Simulation summary

amorphous In-Ga mixed oxide with a molar In-to-Ga ratio of 1:2, O atom (bonded to 2 In and 1 Ga; 2.46 Å from the defect) at interstitial H (charge -1; as H on metal; nearest metals In at 1.8 Å, Ga at 1.9 Å, Ga at 2.6 Å, In at 2.7 Å and Ga at 3.2 Å); HSE06 on r²SCAN geometries (remark: such values missed their lab check; a learned potential made the glass; usually not the lowest form at this charge); oxygen-17 quadrupolar coupling C_Q: 4.61 MHz
amorphous In-Ga mixed oxide with a molar In-to-Ga ratio of 1:1, O atom (bonded to 1 In and 2 Ga; 3.10 Å from the defect) at an O vacancy (charge +2; the missing O was bonded to 3 Ga; nearest metals Ga at 2.2 Å, Ga at 2.2 Å, Ga at 2.8 Å, Ga at 2.9 Å and Ga at 3.5 Å); LAK on r²SCAN geometries (remark: such values missed their lab check; a learned potential made the glass); oxygen-17 quadrupolar coupling C_Q: 5.51 MHz
amorphous In-Zn mixed oxide with a molar In-to-Zn ratio of 5:1, O atom (bonded to 4 In; 3.50 Å from the defect) at an O vacancy (charge +2; the missing O was bonded to 4 In; nearest metals In at 1.8 Å, In at 2.4 Å, In at 2.9 Å, In at 3.0 Å and Zn at 3.2 Å); r²SCAN (remark: such values missed their lab check; a learned potential made the glass); oxygen-17 quadrupolar coupling C_Q: -1.77 MHz; electric field gradient asymmetry parameter: 0.74
amorphous 1:1:2 indium-gallium-zinc oxide, O atom (bonded to 1 In and 2 Ga; 3.90 Å from the defect) at interstitial H (charge +1; as a hydroxyl; nearest metals Ga at 2.4 Å, Zn at 2.5 Å, Ga at 2.7 Å, Zn at 2.8 Å and In at 2.9 Å); r²SCAN (remark: such values missed their lab check; a learned potential made the glass); oxygen-17 quadrupolar coupling C_Q: 6.30 MHz; electric field gradient asymmetry parameter: 0.43
amorphous In-Ga-Zn oxide (In:Ga:Zn = 2:1:3), O atom (bonded to 2 In and 2 Zn; 3.80 Å from the defect) at interstitial H (charge -1; as H on metal; nearest metals In at 1.8 Å, Zn at 2.4 Å, Zn at 2.5 Å, In at 2.8 Å and Zn at 3.0 Å); LAK on r²SCAN geometries (remark: such values missed their lab check; a learned potential made the glass; usually not the lowest form at this charge); oxygen-17 quadrupolar coupling C_Q: 1.31 MHz
amorphous In-Zn mixed oxide with a molar In-to-Zn ratio of 1:2, O atom (bonded to 1 In and 2 Zn at 1.90 to 2.09 Å), defect-free, melt-quenched sample 4; r²SCAN with semicore states (remark: such values missed their lab check; a learned potential made the glass); oxygen-17 quadrupolar coupling C_Q: 4.55 MHz
amorphous Ga-Zn mixed oxide with a molar Ga-to-Zn ratio of 1:2, O atom (bonded to 1 Ga and 2 Zn; 3.18 Å from the defect) at interstitial H (charge -1; as H on metal; nearest metals Zn at 1.6 Å, Zn at 2.0 Å, Zn at 2.7 Å, Zn at 2.9 Å and Zn at 3.0 Å); HSE06 on r²SCAN geometries (remark: such values missed their lab check; a learned potential made the glass; usually not the lowest form at this charge; includes a lasting rearrangement of the glass); oxygen-17 quadrupolar coupling C_Q: 4.32 MHz
a-InGaZnO4 obtained at a quenching rate of 3 K ps⁻¹, O atom (of a hydroxyl; neighbours Ga at 1.91 Å (which has 4 O), Ga at 1.93 Å (4 O); H at 0.980 Å; 0.98 Å from the defect) at interstitial H (charge -1; as a hydroxyl; nearest metals Ga at 2.4 Å, Ga at 2.4 Å, Zn at 2.6 Å, Ga at 3.2 Å and Ga at 3.3 Å); LAK on r²SCAN geometries (remark: such values missed their lab check; a learned potential made the glass; it may ionize in a larger cell; metals trap two of the electrons, and in HSE06 such forms are almost never as stable as charge +1); oxygen-17 quadrupolar coupling C_Q: 7.04 MHz; electric field gradient asymmetry parameter: 0.77
amorphous In-Zn mixed oxide with a molar In-to-Zn ratio of 2:1, O atom (bonded to 4 In at 2.12 to 2.26 Å), defect-free, melt-quenched sample 7; r²SCAN with semicore states (remark: such values missed their lab check; a learned potential made the glass); oxygen-17 quadrupolar coupling C_Q: -0.73 MHz
amorphous Ga-Zn mixed oxide with a molar Ga-to-Zn ratio of 5:1, O atom (bonded to 3 Ga at 1.89 to 1.94 Å) (the higher in coupling of 2 such), defect-free, melt-quenched sample 6; r²SCAN with semicore states (remark: such values missed their lab check; a learned potential made the glass); oxygen-17 quadrupolar coupling C_Q: 6.83 MHz
amorphous In-Ga-Zn oxide (In:Ga:Zn = 5:1:6), O atom (bonded to 1 In, 1 Ga and 2 Zn at 1.82 to 2.29 Å), defect-free, quenched sample 5; LAK on r²SCAN geometries (remark: such values missed their lab check; a learned potential made the glass); oxygen-17 quadrupolar coupling C_Q: -2.76 MHz
amorphous In-Ga-Zn oxide (In:Ga:Zn = 4:1:1), O atom (bonded to 1 In, 1 Ga and 1 Zn; 3.41 Å from the defect) at an O vacancy (charge 0; the missing O was bonded to 2 In and 1 Ga; nearest metals Ga at 1.6 Å, In at 1.8 Å, In at 2.5 Å, In at 3.3 Å and In at 3.5 Å); r²SCAN (remark: such values missed their lab check; a learned potential made the glass); oxygen-17 quadrupolar coupling C_Q: 4.92 MHz; electric field gradient asymmetry parameter: 0.37
amorphous In-Ga-Zn oxide (In:Ga:Zn = 3:2:1), O atom (bonded to 2 Ga and 1 Zn; 3.80 Å from the defect) at interstitial H (charge -1; as H on metal; nearest metals In at 1.8 Å, In at 1.9 Å, In at 2.7 Å, In at 3.0 Å and Zn at 3.2 Å); r²SCAN (remark: such values missed their lab check; a learned potential made the glass; usually not the lowest form at this charge); oxygen-17 quadrupolar coupling C_Q: 5.45 MHz; electric field gradient asymmetry parameter: 0.17
amorphous In2O3, O atom (bonded to 4 In; 3.63 Å from the defect) at an O vacancy holding one H (charge -1; as H on metal; the missing O was bonded to 4 In; nearest metals In at 1.9 Å, In at 2.2 Å, In at 2.4 Å, In at 2.4 Å and In at 3.4 Å); HSE06 on r²SCAN geometries (remark: such values missed their lab check; a learned potential made the glass; it may ionize in a larger cell; metals trap two of the electrons, and in HSE06 such forms are almost never as stable as charge +1; includes a lasting rearrangement of the glass; the sign means little, as η is near 1); oxygen-17 quadrupolar coupling C_Q: 3.37 MHz
am-Ga2O3, O atom (bonded to 3 Ga; 3.00 Å from the defect) at an O vacancy (charge 0; the missing O was bonded to 3 Ga; nearest metals Ga at 1.4 Å, Ga at 1.7 Å, Ga at 2.3 Å, Ga at 3.3 Å and Ga at 3.4 Å); HSE06 on r²SCAN geometries (remark: such values missed their lab check; a learned potential made the glass; includes a lasting rearrangement of the glass); oxygen-17 quadrupolar coupling C_Q: 5.23 MHz
amorphous In-Ga mixed oxide with a molar In-to-Ga ratio of 1:5, O atom (bonded to 2 In and 1 Ga; 2.44 Å from the defect) at an O vacancy (charge +2; the missing O was bonded to 1 In and 2 Ga; nearest metals In at 1.9 Å, Ga at 2.0 Å, Ga at 2.6 Å, Ga at 2.7 Å and In at 3.3 Å); HSE06 on r²SCAN geometries (remark: such values missed their lab check; a learned potential made the glass; includes a lasting rearrangement of the glass); oxygen-17 quadrupolar coupling C_Q: 4.55 MHz
amorphous In-Ga mixed oxide with a molar In-to-Ga ratio of 3:1, O atom (bonded to 2 In and 1 Ga at 1.85 to 2.13 Å) (the lower in coupling of 2 such), defect-free, melt-quenched sample 6; r²SCAN with semicore states (remark: such values missed their lab check; a learned potential made the glass); oxygen-17 quadrupolar coupling C_Q: 4.96 MHz
amorphous In-Ga-Zn oxide (In:Ga:Zn = 1:2:1), O atom (bonded to 3 Ga; 2.36 Å from the defect) at an O vacancy with two H 2.2 and 4.7 Å away (charge +2; as one H on metal and a hydroxyl; the missing O was bonded to 2 In, 1 Ga and 1 Zn; the metals nearest to the vacant site are Zn at 2.0 Å, Ga at 2.1 Å, In at 2.5 Å, In at 2.9 Å and Ga at 3.2 Å); LAK on r²SCAN geometries (remark: such values missed their lab check; a learned potential made the glass); oxygen-17 quadrupolar coupling C_Q: 5.14 MHz
amorphous 1:1:4 indium-gallium-zinc oxide, O atom (bonded to 1 In and 3 Zn; 3.06 Å from the defect) at an O vacancy with one H 4.2 Å away (charge -1; as H on metal; the missing O was bonded to 4 Zn; the metals nearest to the vacant site are Zn at 1.5 Å, Zn at 1.7 Å, In at 2.1 Å, Zn at 2.7 Å and Zn at 3.3 Å); HSE06 on r²SCAN geometries (remark: such values missed their lab check; a learned potential made the glass; it may ionize in a larger cell; metals trap two of the electrons, and in HSE06 such forms are almost never as stable as charge +1); oxygen-17 quadrupolar coupling C_Q: 3.03 MHz
amorphous In-Ga-Zn oxide (In:Ga:Zn = 2:1:1), O atom (bonded to 3 In and 1 Ga; 2.53 Å from the defect) at interstitial H (charge -1; as H on metal; nearest metals Ga at 1.6 Å, In at 2.6 Å, Ga at 2.7 Å, Zn at 2.7 Å and Ga at 2.8 Å); HSE06 on r²SCAN geometries (remark: such values missed their lab check; a learned potential made the glass; usually not the lowest form at this charge); oxygen-17 quadrupolar coupling C_Q: 4.17 MHz
amorphous In-Zn mixed oxide with a molar In-to-Zn ratio of 1:3, O atom (bonded to 4 Zn; 3.26 Å from the defect) at an O vacancy holding one H (charge +1; as H on metal; the missing O was bonded to 2 In and 2 Zn; nearest metals Zn at 1.9 Å, Zn at 2.2 Å, In at 2.4 Å, In at 2.4 Å and Zn at 3.1 Å); HSE06 on r²SCAN geometries (remark: such values missed their lab check; a learned potential made the glass); oxygen-17 quadrupolar coupling C_Q: -1.61 MHz
amorphous In-Ga oxide (In:Ga = 2:1), O atom (bonded to 2 In and 1 Ga; 3.91 Å from the defect) at an O vacancy holding one H (charge -1; as H on metal; the missing O was bonded to 2 In and 1 Ga; nearest metals Ga at 1.8 Å, In at 2.0 Å, In at 2.4 Å, In at 3.4 Å and In at 3.5 Å); r²SCAN (remark: such values missed their lab check; a learned potential made the glass; it may ionize in a larger cell; metals trap two of the electrons, and in HSE06 such forms are almost never as stable as charge +1; includes a lasting rearrangement of the glass); oxygen-17 quadrupolar coupling C_Q: 4.42 MHz; electric field gradient asymmetry parameter: 0.33
amorphous In-Ga-Zn oxide (In:Ga:Zn = 1:4:1), O atom (bonded to 1 Ga and 2 Zn at 1.81 to 1.94 Å), defect-free, quenched sample 6; r²SCAN with semicore states (remark: such values missed their lab check; a learned potential made the glass); oxygen-17 quadrupolar coupling C_Q: 4.31 MHz
amorphous In-Ga-Zn oxide (In:Ga:Zn = 10:1:1), O atom (bonded to 3 In and 1 Ga; 2.72 Å from the defect) at an O vacancy holding two H (charge 0; as two H on metals; the missing O was bonded to 2 Ga and 1 Zn; nearest metals Ga at 1.6 Å, Ga at 2.1 Å, Zn at 2.1 Å, Ga at 3.2 Å and In at 3.5 Å); LAK on r²SCAN geometries (remark: such values missed their lab check; a learned potential made the glass; includes a lasting rearrangement of the glass); oxygen-17 quadrupolar coupling C_Q: -1.60 MHz
amorphous In-Zn mixed oxide with a molar In-to-Zn ratio of 1:5, O atom (bonded to 1 In and 3 Zn; 2.67 Å from the defect) at interstitial H (charge -1; as H on metal; nearest metals Zn at 1.6 Å, Zn at 1.7 Å, Zn at 2.4 Å, Zn at 2.5 Å and In at 3.1 Å); HSE06 on r²SCAN geometries (remark: such values missed their lab check; a learned potential made the glass; usually not the lowest form at this charge); oxygen-17 quadrupolar coupling C_Q: 2.95 MHz
amorphous In-Ga-Zn oxide (In:Ga:Zn = 2:3:1), O atom (bonded to 3 In and 1 Ga at 1.86 to 2.32 Å), defect-free, quenched sample 8; LAK on r²SCAN geometries (remark: such values missed their lab check; a learned potential made the glass); oxygen-17 quadrupolar coupling C_Q: 2.07 MHz
amorphous In-Ga-Zn oxide (In:Ga:Zn = 2:1:2), O atom (bonded to 3 In and 1 Zn at 2.07 to 2.20 Å), defect-free, quenched sample 5; LAK on r²SCAN geometries (remark: such values missed their lab check; a learned potential made the glass); oxygen-17 quadrupolar coupling C_Q: -2.70 MHz
amorphous Ga-Zn oxide (Ga:Zn = 1:5), O atom (bonded to 1 Ga and 2 Zn; to 2 Ga and 2 Zn without the defect; 2.26 Å from the defect) at an O vacancy holding one H (charge +1; as H on metal; the missing O was bonded to 1 Ga and 3 Zn; nearest metals Zn at 1.9 Å, Ga at 2.0 Å, Zn at 2.0 Å, Zn at 2.4 Å and Zn at 3.1 Å); r²SCAN (remark: such values missed their lab check; a learned potential made the glass); oxygen-17 quadrupolar coupling C_Q: 3.81 MHz; electric field gradient asymmetry parameter: 0.51
amorphous Ga-Zn mixed oxide with a molar Ga-to-Zn ratio of 1:1, O atom (bonded to 1 Ga and 3 Zn at 1.89 to 2.02 Å), defect-free, melt-quenched sample 8; LAK on r²SCAN geometries (remark: such values missed their lab check; a learned potential made the glass); oxygen-17 quadrupolar coupling C_Q: -2.55 MHz